Calculated properties

crystal  symmetry  system  functional  remark  calculated band gap [eV]  measured
Sc3Si  Pm-3m  -  HSE12  -  0.0  -
CuPd4Mn  P-1  -  HSE06  -  0.0  -
TaSn2S6  R-3  +1.5% shear strain between [11-20] and [0001]  HSE06  -  0.0  -
In2Zn2S5  R3m  -0.75% (11-20) biaxial strain  HSE06+D3  -  1.1  unstrained In2Zn2S5 (IIIa, R3m): band gap = 2.5 eV (300 K, direct, E perpendicular to c, reflection)
Ga3InAsSb3  Amm2  -  HSE06  -  0.5  -
NiBaO3  P6_3mc  -  HSE06  -  3.1  -
Sc4N2Te3  Pnma  -  HSE06  -  1.7  -
C5H8Se3  C2/c  -  LDA  -  1.7  -
NpCuSbO  P4/nmm  -  r²SCAN+SOC  -  0.0  -
NiCuO2  I4_122  +2% (100) biaxial strain  PBEsol  -  0.0  NiCuO2 (phase not stated): band gap = 2.4 eV (sol-gel film, grain size 115 nm)
Al3Ra2BaSi3H3  R3  -  HSE06  -  1.3  -
MgV2O4  Cmcm  no spin  HSE12s  doubtful  1.0  -